Computed values

Q: What does rev-vdW-DF2//r²SCAN+rVV10 give for the reaction Hf* + Cl* + NH3(g) → Hf(NH2)* + HCl(g) at a top Hf atom (originally bonded to 4 O and 3 Cl) on chlorinated (-111)-oriented slab of monoclinic HfO2 with 9.2 × 10¹⁴ chlorine atoms per cm² (1.31 nm² cell) (remark: not checked against measurements; a state may be metastable; includes the strain of a crowded layer; may include a rearrangement of the surface)?
A: The reaction energy of the ligand's uptake is -0.24 eV.

Q: What does harmonic transition-state theory on r²SCAN+rVV10//rev-vdW-DF2 give for the reaction SiH2SiH2* → 2 SiH2* on Si-terminated ZrSi2(021) (axes c < a < b) (remark: the same calculation in rev-vdW-DF2 missed its lab check on barriers; a much lower path may exist)?
A: The log10 of the forward rate constant in s⁻¹ (200 °C) is -5.6, the log10 of the forward rate constant in s⁻¹ (300 °C) is -2.3, the log10 of the forward rate constant in s⁻¹ (400 °C) is 0.0 and the log10 of the backward rate constant in s⁻¹ (300 °C, per site at unit coverages) is -0.7.

Task: estimate the harmonic transition-state theory on optB88-vdW//rev-vdW-DF2 result for the formation of CH* and N* from adsorbed HCN on (010)-oriented ScSi with Sc/Si surface termination (Miller indices for c < a < b) (remark: the same calculation in rev-vdW-DF2 missed its lab check on barriers; a lower minimum than the products' lies just after the saddle).
Answer: log10 of the backward rate constant in s⁻¹ (300 °C, per site at unit coverages) 3.3

Q: What does ωB97M-V//ωB97X-D3(BJ) give for the reactant complex of the gas-phase ligand exchange Ti(CH3CH(CH3)O)4 + Al(CH3)3 → Ti(CH3CH(CH3)O)3(CH3) + Al(CH3CH(CH3)O)(CH3)2 (singlet) (remark: not checked against measurements)?
A: The enthalpy at 298 K relative to the separated reactants is -110.5 kJ/mol.

Task: estimate the r²SCAN+rVV10 result for the band of the Si-O stretch of OH bonded to Hf and Si (one mode per cell) at the reacting site after the step O-HfI3* + H → O-HfI2* + HI (earlier: HfI4 binds at O-H and loses I as HI) on α-cristobalite SiO2(101) with 4.9 single silanols per nm² (1.6 nm² cell) (remark: the product may have lower forms).
Answer: mean length of the stretching bonds 1.682 Å and Cartesian force constant between the bond's two atoms (along the bond) 17.7 eV/Å²

Task: estimate the RPBE result for diffusion of the Si self-interstitial along the coincidence interface of B20 CoSi(001) with Ti(0001) (matched at 6:15 surface cells, rotated by 0°, Ti strained by 3.4% and -0.5%) (remark: the same calculation in r2SCAN missed its lab check; an idealized interface; metastable, as the host can rebuild around the defect; not relaxed in its magnetic state; the interface was relaxed in a higher electronic state).
Answer: migration barrier (along [010]) 2.69 eV

Q: What does LAK on r²SCAN geometries give for GaSb (F-43m) with Sn on 1.56% of the Ga sites (2.7×10²⁰ cm⁻³) (periodic array of neutral dopants, at the undoped r2SCAN+rVV10 lattice, no spin-orbit coupling) (remark: not checked against measurements)?
A: The Fermi level above the conduction band edge (undoped host with as many electrons in rigid bands) is 0.349 eV and the density of states at the Fermi level (undoped host with as many electrons in rigid bands) is 2e+21 per eV per cm³.

Task: estimate the r²SCAN with half a core hole result for a hydroxyl's O at interstitial H (charge +1) in amorphous indium-gallium oxide (1:1 In:Ga) (remark: such values missed their lab check; a learned potential made the glass; some sites include a lasting rearrangement of the glass).
Answer: shift of the centroid of the O K-edge absorption (relative to the same atom without the defect, mean over 32 sites) 1.47 eV, shift of the centroid of the O K-edge absorption (relative to the same atom without the defect, lowest of 32 sites) 1.09 eV, shift of the centroid of the O K-edge absorption (relative to the same atom without the defect, highest of 32 sites) 1.90 eV, scatter (1σ) of the shift of the centroid of the O K-edge absorption (over 32 sites) 0.23 eV, shift of the centroid of the O K-edge absorption (relative to the same atom without the defect, mean over the 5 sites where it's bonded to 2 In) 1.44 eV and shift of the centroid of the O K-edge absorption (relative to the same atom without the defect, mean over the 9 sites where it's bonded to 2 In and 1 Ga) 1.44 eV

Q: What does HSE06 on r²SCAN geometries give for an In atom (bonded to 6 O; 3.75 Å from the defect) at an O vacancy (charge +2; the missing O was bonded to 2 In and 1 Ga; nearest metals Ga at 1.3 Å, In at 2.4 Å, In at 2.5 Å, Zn at 2.9 Å and In at 3.3 Å) in a-InGaZnO (In:Ga:Zn = 10:1:1) (remark: such values missed their lab check, which had only other elements; a learned potential made the glass; includes a lasting rearrangement of the glass; the sign means little, as η is near 1)?
A: The quadrupole coupling C_Q of ¹¹⁵In is -231 MHz.

Q: What does detailed balance with unit sticking on optB88-vdW//rev-vdW-DF2 give for CH2CHCCH/NiAl(100) (Al-terminated) (remark: the same calculation in rev-vdW-DF2 missed its lab check on binding energies)?
A: The log10 of the desorption rate constant in s⁻¹ (200 °C) is -21.4, the log10 of the desorption rate constant in s⁻¹ (300 °C) is -14.3 and the log10 of the desorption rate constant in s⁻¹ (400 °C) is -9.4.

Q: What does r²SCAN on HSE06 geometries give for Ge on La's site next to Ge on La's site in hexagonal La2O3 (P-3m1) (charge +1, spin 1/2, about C1 symmetry, nucleus: O with 5 La at 2.42 to 2.82 Å, 3.31 Å from the atom with the most spin, mean of 2 alike) (remark: this charge is never the stable one)?
A: The quadrupole coupling eQVzz/h of ¹⁷O is 1.08 MHz and the net spin on the atom (in its Voronoi cell) is 0.032 electrons.

Task: estimate the r2SCAN result for the nearest metal to an H on metal at interstitial H (charge -1) in amorphous indium-gallium oxide (1:5 In:Ga) (remark: such values missed their lab check; a learned potential made the glass; some sites include a lasting rearrangement of the glass; most sites probably have a lower form).
Answer: size of the quadrupole coupling C_Q of ⁷¹Ga (mean over the 4 sites where it's bonded to 5 O and 1 H) 16.3 MHz

Q: What does PBE0-D3(BJ)/SMD//B3LYP-D4 give for H3PO4-assisted hydrolysis of the Si–Ge bond in the SiGe cluster model Si(OH)3-GeH3 in aqueous solution (3 further explicit waters, etchant at 1 mol/L, associative path) (remark: this method missed its lab check; ωB97M-V's barriers for Ge and SiGe are far above those from measured etch rates)?
A: The Gibbs energy barrier at 25 °C (largest rise from the reactants or any minimum reached first) is 84.9 kJ/mol and the log10 of the Eyring rate per bond in s⁻¹ (25 °C, 1 mol/L of etchant) is -2.1.

Task: estimate the optB88-vdW//rev-vdW-DF2 result for the reaction AlH(EtCp)* → AlH* + (EtCp)* on Al-terminated Ni2Al3(10-11) (remark: this method puts whole depositions too far uphill).
Answer: reaction energy (each species adsorbed separately) -0.80 eV

Q: What does DD-PBE0 on HSE06 geometries give for the Sc-N pair (ScZr–NO) in m-ZrO2 (charge -1, spin 1/2, on the O site with 4 Zr at a mean 2.21 Å, about C1 symmetry, nucleus: Zr with 6 O at 2.09 to 2.25 Å and 1 N at 2.21 Å, 2.21 Å from the atom with the most spin) (remark: this charge is never the stable one; the sign means little, as η is near 1)?
A: The quadrupole coupling eQVzz/h of ⁹¹Zr is -24.7 MHz.

Task: estimate the rev-vdW-DF2 result for the reaction Ir(CH2CHCHCH2)(Cp)* → Ir(CH2CHCCH2)(Cp)* + H* on Ir(211) precovered with 7.7 CO per nm² (1.82 nm² cell) (remark: this method missed its lab check on clean surfaces' barriers).
Answer: activation barrier from the adsorbed reactant 0.90 eV and energy of the transition state relative to the gas-phase reactant -1.97 eV

Task: estimate the binary-encounter-Bethe (BEB) theory on G0W0 levels//ωB97X-D3(BJ) result for gaseous PH2(OMe) (name: methoxyphosphine) (remark: this method missed its lab check).
Answer: peak total electron-impact ionization cross section 8.97 Å²

Task: estimate the r2SCAN result for migration of the Si_N–V_N pair in TiTaN2 (I41/amd, #141) (an ordered alloy).
Answer: Bader charge of Si (at the transition state) -1.22 e, magnetic moment of Si (at the transition state) 0 μB, relaxation volume (at the transition state) 15.0 Å³, shortest Si-Ti distance (at the transition state) 2.30 Å, shortest Si-Ta distance (at the transition state) 2.35 Å and shortest Si-N distance (at the transition state) 2.95 Å

Task: estimate the ωB97X-D3(BJ) result for the gas-phase oxidative addition RhCl3 + CH3CH2I → Rh(C2H5)Cl3I (remark: a species has a lower, rearranged form).
Answer: Hirshfeld charge on the Rh in the product 0.40 e

Q: What does r²SCAN-D4//ωB97X-D3(BJ) give for the gas-phase dissociative electron attachment e⁻ + ScCp2(SH) → ScCp2 + SH⁻ (remark: not checked against measurements)?
A: The thermochemical threshold energy at 0 K is 1.63 eV.

Task: estimate the r²SCAN+rVV10 result for W(110) with 3.5 × 10¹⁴ F atoms/cm² adsorbed onto its 0.5 ML (2×1) phase of threefold-hollow O (1.13 nm² cell) (remark: from a provisional projection).
Answer: mean ICOHP of the intact back bonds to O, W before the modification (surface W bonded to 1 F of the added atoms) -2.70 eV and mean ICOHP of the intact back bonds to O, W after the modification (surface W bonded to 1 F of the added atoms) -2.63 eV

Q: What does HSE06-D3(BJ)//r²SCAN+rVV10 give for the reaction PH3(g) + Cl* → PH2* + HCl(g) (exchange with a surface group; the two bonds swap partners) at a surface Si atom on chlorine-covered (111) surface of silicon (1.15 nm² cell) (remark: not checked against measurements)?
A: The adsorption energy before reaction (negative if bound) is -0.18 eV and the reaction energy (from the separated reactants to the separated products) is 0.35 eV.

Task: estimate the r2SCAN result for an O atom (bonded to 1 In and 2 Ga; 2.78 Å from the defect) at an O vacancy holding two H (charge 0; as two H on metals; the missing O was bonded to 3 In and 1 Ga; nearest metals Ga at 1.9 Å, In at 2.3 Å, In at 2.4 Å, In at 2.8 Å and Zn at 3.3 Å) in reduced-density amorphous InGaZnO4 (ρ = 5.53 g cm⁻³) (remark: such values missed their lab check; a learned potential made the glass; includes a lasting rearrangement of the glass).
Answer: quadrupole coupling C_Q of ¹⁷O 5.47 MHz and field-gradient asymmetry η 0.21

Task: estimate the r²SCAN+rVV10 result for one Sr atom on a free-standing 1H-MoS2 sheet with an O impurity on one S site of the upper surface (where it lands from above, in a periodic sheet of 81 atoms) (remark: the spin state depends on the k-mesh).
Answer: highest filled level relative to the vacuum (on the atom's side) -3.51 eV and lowest empty level relative to the vacuum (on the atom's side) -3.28 eV